{"compound": "amorphous InGaZnO₄ surface with OH at an areal density of 6.9 nm⁻²", "system": "surface Ga atom (bonded to 4 O, and to O of the adsorbate; 2.4 Å below the adsorbate-free surface's top heavy atom) beside reacted hexafluoroacetylacetone (enol) (split into C5HF6O2 (on Ga) and H (on O)), coverage 0.86 per nm²", "method": "PBEsol ΔSCF on r2SCAN+rVV10 geometries", "remark": "its lab check passed, but had no case like this; one small patch, and a learned potential made the glass; the surface is metastable, as it has a lower form; its calibration, in a metal, may not carry over; other products may be lower", "Ga 2p3/2 binding energy (referenced to the vacuum level of the adsorbate-free surface, calibrated to one measured line) [eV]": 1122.11}